| compound | system | method | remark | q_In (IAO, ground state) [e] |
|---|---|---|---|---|
| a-SiO2/a-InGaZnO4 stack | In atom (bonded to 6 O at 2.07 to 2.40 Å; 3.5 Å from the defect's centre; 2.0 Å into the amorphous InGaZnO4 from the interface) at a Ga vacancy with added H (charge +1; spin moment 1 μB; 2.8 Å into the amorphous InGaZnO4 from the interface) in a stack | HSE06 | one small model of the interface; includes a wider rearrangement of the stack | 1.21 |
| a-HfO2/a-In3GaZn2O8 stack | In atom (bonded to 5 O at 2.04 to 2.34 Å; 2.2 Å from the defect's centre; 3.1 Å into the amorphous In3GaZn2O8 from the interface) at an O vacancy (charge +2; 4.0 Å into the amorphous In3GaZn2O8 from the interface) in a stack | HSE06 | one small model of the interface; atoms move off their sites; the defect has rebonded away from its first site | 1.20 |